DFT results

We ran r2SCAN on orthorhombic F4 Rb1 Sb1 (Ama2, No. 40) and found that its cell volume per atom is 19 A^3/atom. We ran r²SCAN+rVV10 on orthorhombic barium strontium gallium antimonide (Ba4Sr7GaSb9) (Iba2, No. 45) and found that its shear modulus G is 18 GPa and its E is 45 GPa. When tetragonal potassium copper aluminum telluride (KCuAl2Te4) (I-4, No. 82) is calculated with a fit to the RPA's screening (on r²SCAN's bands), the inverse screening length μ is 1.13 Å⁻¹. When Ba4CaTiNb2O12 (Fd-3m) is calculated with r²SCAN with the gap of HSE06, with independent particles, the 193 nm k value of the film is 1.21 and the film n at 193 nm is 2.18. We ran r2SCAN on orthorhombic barium manganese oxide (Ba4Mn2O7) (Cmce, No. 64) and found that its largest site-resolved magnetic moment is 3.10 μB, its saturation magnetic polarisation J_s is 0.00 T and its energy change from FM to the most stable non-FM ordering is -34 meV per magnetic atom. When the (001) facet of orthorhombic bismuth pyrotitanate (Ima2, No. 46) is calculated with r2SCAN, the specific surface energy is 0.8 J m⁻². We ran r2SCAN on the (110) facet of monoclinic Al1 Ga2 Ge1 Os1 Tc1 (C2, No. 5) (remark: may be polar) and found that its specific surface energy is 1.8 J m⁻². We ran Boltzmann equation in PET-MAD, on a structure that the potential relaxed and DFT didn't on ZnGa3GeP5 (R3m) (temperature: 300) and found that its ratio of coherences' conductivity κ_C to total lattice thermal conductivity at 300 K (Boltzmann equation, machine-learned force field) is 0.66 %, its 4-phonon scattering normalised by total scattering for heat-transporting modes at 300 K (phonon Boltzmann equation, MLFF) is 11.5 %, its Λ at κ_cum/κ_L = 0.5 (MLP-based phonon BTE, 300 K) is 285.4 nm, its lattice thermal conductivity along the a axis at 300 K from the Boltzmann transport equation with a machine learning interatomic potential is 33.87 W/mK, its lattice thermal conductivity κ_b at 300 K from BTE calculations with an ML potential is 33.87 W/mK and its lattice thermal conductivity along the c axis at 300 K (BTE, MLIP) is 24.29 W/mK.